Calculations on Rb2Ag2HfSe4 (C222) with DFT (r2SCAN) yield an atomic volume of 30.3 Å^3/atom.

With PBEsol+D3(BJ), we obtain for B2S2O9 (C2) (at 3 GPa) a conduction-band effective mass of 0.82 m_0.

With RPA@r2SCAN, we obtain for CoCl3 (R-3) a formation enthalpy of -0.74 eV atom⁻¹.

With PBEsol+DMFT, we obtain for LuNi5 (P6/mmm) a largest persistent d-electron local moment in the paramagnet of 0.178 μB, a highest instantaneous on-site magnetic moment of the d electrons of 1.032 μB and a quasiparticle mass enhancement factor m*/m_b of 1.758.